First-principles data

1. rubidium lead antimonide Rb2PbSb2 [Ibam, no. 72]: DD-RSH-CAM calculated bandgap energy 1.01 eV